First-principles data

Crystal	System	Theory	Remark	Shortest Ru–Mo distance between the molecule and the surface (Ru in the molecule, Mo in the surface) [Å]	Shortest C–Mo distance between the molecule and the surface (C in the molecule, Mo in the surface) [Å]	Largest Ru-C bond stretch on adsorption [%]	Bader charge of the adsorbate [e]
bare Mo(110) surface	(1,3-cyclohexadiene)(p-cymene)ruthenium adsorbed, A = 1.12 nm² per cell	r²SCAN+rVV10	crowded by its periodic images; the adsorbed molecule has a nearly broken bond	2.44	2.17	66	-1.90